{"formula": "Rb2CdNiF6", "sg": "Fm-3m", "xc": "GGA-PBEsol", "remark": "not the ground state", "net magnetization [Bohr magnetons per atom]": 0.20}
{"formula": "Co5NiGa6", "sg": "Cmmm", "case": "(010) surface, 6.0 Å film", "xc": "SOGGA", "net magnetization [Bohr magnetons per atom]": 0.00}
{"formula": "TiAu", "case": "thin (100)-oriented layer, ~14 Å thick, outermost Au replaced by Cu", "xc": "SOGGA", "net magnetization [Bohr magnetons per atom]": 0.40}
{"formula": "rhombohedral Ti₂Pd₂Sn", "sg": "R-3m", "case": "(0001) face, film 4.7 angstroms in thickness", "xc": "vdW-DF", "net magnetization [Bohr magnetons per atom]": 0.17}
{"formula": "Mg₂Sc₃Ni₂", "case": "thin (110)-oriented layer, thickness t ≈ 11 Å (ordered-cell indices), Cd substitution at the outermost Mg sites", "xc": "r2SCAN meta-GGA", "net magnetization [Bohr magnetons per atom]": 0.11}
{"formula": "IrCo2Al", "case": "(110) film, about 7 Å thick, with Ga for the outermost Al", "xc": "r2SCAN meta-GGA", "net magnetization [Bohr magnetons per atom]": 1.04}
{"formula": "tetragonal Mn₄FePtNi₄", "sg": "P4/m", "case": "(110) face, film 18.8 angstroms in thickness", "xc": "r2SCAN meta-GGA", "net magnetization [Bohr magnetons per atom]": 2.26}
{"formula": "B20 manganese monosilicide", "sg": "P2₁3", "xc": "GGA-PBEsol", "net magnetization [Bohr magnetons per atom]": 0.46, "expt.": "saturation moment per atom 0.2 μB (below Curie temperature)"}
{"formula": "tetragonal Fe₂GeSi", "sg": "P4/mmm", "case": "(110) face, film 3.9 angstroms in thickness", "xc": "r2SCAN meta-GGA", "net magnetization [Bohr magnetons per atom]": 1.23}
{"formula": "orthorhombic Fe₃Ni₄", "sg": "Immm", "case": "(010) face, film 8.8 angstroms in thickness", "xc": "r2SCAN meta-GGA", "net magnetization [Bohr magnetons per atom]": 1.67}
{"formula": "monoclinic FePt₂Ni₈", "sg": "C2/m", "xc": "HSE06 hybrid DFT", "net magnetization [Bohr magnetons per atom]": 0.93}
{"formula": "rhombohedral CoNiCu₂", "sg": "R3m", "xc": "HSE06 hybrid DFT", "net magnetization [Bohr magnetons per atom]": 0.67}
{"formula": "MnPdTe4", "case": "(010) film, about 8 Å thick ({11-20} on the underlying hexagonal axes), with Fe for the outermost Mn", "xc": "r2SCAN meta-GGA", "net magnetization [Bohr magnetons per atom]": 0.48}
{"formula": "trigonal LaNiO₆I", "sg": "P312", "case": "(11-20) face, film 10.4 angstroms in thickness", "xc": "SOGGA", "net magnetization [Bohr magnetons per atom]": 0.11}
{"formula": "triclinic ZnCuMo₂O₈", "sg": "P-1", "xc": "GGA-PBEsol", "remark": "doubtful", "net magnetization [Bohr magnetons per atom]": 0.08}
{"formula": "orthorhombic CoCrAs₂", "sg": "Pmn2₁", "case": "(100) face, film 5.2 angstroms in thickness", "xc": "GGA-PBEsol", "net magnetization [Bohr magnetons per atom]": 0.68}
{"formula": "Fe7Co", "sg": "I4/mmm", "case": "(100) surface, 9.9 Å film", "xc": "GGA-PBEsol", "net magnetization [Bohr magnetons per atom]": 2.36}
{"formula": "tetragonal Fe₄Pd₅", "sg": "I4/mmm", "case": "(110) face, film 11.3 angstroms in thickness", "xc": "HSE06 hybrid DFT", "remark": "doubtful: the cells may be in different spin or electronic states, so their differences needn't come from the stated change", "net magnetization [Bohr magnetons per atom]": 1.66}
{"formula": "L21 TaCo₂Al", "case": "(110) face, film 8.3 angstroms in thickness", "xc": "DFT-LDA", "net magnetization [Bohr magnetons per atom]": 0.00}
{"formula": "rhombohedral Sc₆IrO₁₂", "sg": "R-3", "xc": "GGA-PBEsol", "net magnetization [Bohr magnetons per atom]": 0.16}
{"formula": "hexagonal Co₃NiCu₂", "sg": "P-6m2", "case": "(11-20) face, film 6.2 angstroms in thickness", "xc": "r2SCAN meta-GGA", "net magnetization [Bohr magnetons per atom]": 1.04}
{"formula": "orthorhombic NiTeO₄", "sg": "Imma", "xc": "GGA-PBEsol", "remark": "not the ground state", "net magnetization [Bohr magnetons per atom]": 0.33}
{"formula": "tetragonal Hf₃V₃Nb₂Co₄", "sg": "I4/mmm", "xc": "HSE12s", "net magnetization [Bohr magnetons per atom]": 0.69}
{"formula": "hexagonal Eu (europium)", "sg": "P6₃/mmc", "xc": "OFR2", "net magnetization [Bohr magnetons per atom]": 7.45}